DFT results

| Formula | Symmetry | System | Method | Remark | Result |
|---|---|---|---|---|---|
| WC-type ZrTe | - | manganese replacing zirconium, 1 in every 18 substituted | rMS-RPBEl | - | electronic density of states near the Fermi level (within about 0.4 eV) 0.349 states/eV per atom; spin polarization near the Fermi level 13.52 %; total magnetic moment per cell 3.895 μ_B; maximum site-projected spin moment 4.097 μ_B |
| Ni5Ge | Cmme | - | AM05 | - | electronic density of states near the Fermi level (within about 0.4 eV) 1.461 states/eV per atom; maximum site-projected spin moment 0.009 μ_B |
| Ni5Si2 (nickel silicide) | P2/m | platinum replacing nickel (11-fold site), 1 in every 20 substituted | r2SCAN | - | electronic density of states near the Fermi level (within about 0.4 eV) 0.569 states/eV per atom |
| Nb-W-Ru-Cu compound Nb4W2RuCu | R-3m | molybdenum replacing tungsten, 1 in every 8 substituted | r2SCAN+SOC | - | electronic density of states near the Fermi level (within about 0.4 eV) 0.551 states/eV per atom |
| Rh-Ag-In compound RhAg2In | P4/mmm | neutral silver vacancy, 32 atoms/cell | optB86b-vdW | - | electronic density of states near the Fermi level (within about 0.4 eV) 0.305 states/eV per atom |
| Mo3Ni2N (molybdenum nickel nitride) | P4132 | neutral molybdenum vacancy, 24 atoms/cell | LDA | - | electronic density of states near the Fermi level (within about 0.4 eV) 0.799 states/eV per atom |
| ZnPd7As2Te2 | I4/mmm | - | r2SCAN | - | electronic density of states near the Fermi level (within about 0.4 eV) 0.387 states/eV per atom |
| ZrTa3V8 | P3m1 | - | HISS | - | electronic density of states near the Fermi level (within about 0.4 eV) 0.955 states/eV per atom |
| Ta-V-W compound Ta2V3W | R-3m | neutral interstitial oxygen atom, 24 atoms/cell | vdW-DF3-opt2 | doubtful: the average over energy may be far from the value at the Fermi level itself, and can even change the other way | electronic density of states near the Fermi level (within about 0.4 eV) 0.668 states/eV per atom |
| MgHfZn11 | P-1 | Li substituting for Zn (site 5 of 7), 1 in 22 | HISS | - | electronic density of states near the Fermi level (within about 0.4 eV) 0.199 states/eV per atom |
| La2Y2O | P4/mmm | - | r2SCAN | - | electronic density of states near the Fermi level (within about 0.4 eV) 0.938 states/eV per atom |
| NbRu2Fe | Fm-3m | neutral Ru vacancy, 32-atom cell | LDA | - | electronic density of states near the Fermi level (within about 0.4 eV) 0.884 states/eV per atom; spin polarization near the Fermi level -22.54 %; total magnetic moment per cell 34.21 μ_B; maximum site-projected spin moment 3.089 μ_B |
| Zn4Ni2Cu2SiGe | P2/m | - | r2SCAN-L | - | electronic density of states near the Fermi level (within about 0.4 eV) 0.275 states/eV per atom |
| La-Sn-Bi compound La3Sn4Bi | I4/mcm | magnesium replacing tin, 1 in every 16 substituted | HSE12s | - | electronic density of states near the Fermi level (within about 0.4 eV) 0.469 states/eV per atom |
| Ba-Al-Sn compound BaAl2Sn2 | I4/mmm | neutral tin-on-aluminum antisite defect, 25 atoms/cell | PBEsol | - | electronic density of states near the Fermi level (within about 0.4 eV) 0.377 states/eV per atom |
| LaCuAlSi2 (lanthanum copper aluminum silicide) | I-4m2 | neutral lanthanum-on-aluminum antisite defect, 25 atoms/cell | LDA | - | electronic density of states near the Fermi level (within about 0.4 eV) 0.389 states/eV per atom |